First-principles data

amorphous InGaZnO4 of low density (4.75 g/cm³), H atom (neighbours Ga at 1.61 Å (which has 3 O), Zn at 1.74 Å (3 O); nearest O at 2.77 and 2.81 Å) at an O vacancy holding one H (charge 0; as H on metal; the missing O was bonded to 1 Ga and 3 Zn; nearest metals Ga at 1.6 Å, Zn at 1.8 Å, Zn at 2.2 Å, Zn at 3.7 Å and Zn at 3.8 Å); LAK on r2SCAN geometries (remark: not checked against measurements; a learned potential made the glass; this form is never the stable one in HSE06); isotropic ¹H hyperfine coupling: 2.4 MHz; principal ¹H hyperfine value (smallest in size): 1.2 MHz; principal ¹H hyperfine value (middle in size): 1.7 MHz; principal ¹H hyperfine value (largest in size): 4.4 MHz